Calculated properties

Crystal  System  Theory  Remark  Result
amorphous InGaZnO4 of low density (5.53 g/cm³)  H atom (of a hydroxyl; nearest O at 0.993 and 1.74 Å; its O has Zn at 2.09 Å (which has 4 O), Ga at 2.11 Å (5 O), In at 2.15 Å (5 O)) at interstitial H (charge +1; as a hydroxyl; nearest metals Zn at 2.5 Å, In at 2.6 Å, Zn at 2.6 Å, Ga at 2.7 Å and Zn at 2.9 Å)  HSE06 on r2SCAN geometries  such values missed their lab check, which had only other elements; a learned potential made the glass; the structure isn't a minimum in HSE06; includes a lasting rearrangement of the glass  quadrupole coupling C_Q of ²H 0.216 MHz; field-gradient asymmetry η 0.08
SiO2(101) surface (α-cristobalite) bearing 4.9 OH/nm² as single silanols  reaction O-WF5* + Si2H6 → O-WHF4* + SiH2(SiH3)F (ligand swap with a co-reactant; following O-H* + WF6 → O-WF5* + HF; the grafted W is bonded to one O of the surface), in-plane supercell area 1.63 nm²  rev-vdW-DF2//r2SCAN+rVV10  not checked against measurements  adsorption energy before reaction (negative if bound) -0.32 eV; reaction energy (from the separated reactants to the separated products) 0.57 eV; reaction energy (from the separated reactants to the separated products, at the best site found) 0.55 eV; reaction energy (from the separated reactants to the adsorbed products, before desorption) 0.19 eV; desorption energy of the gaseous product 0.38 eV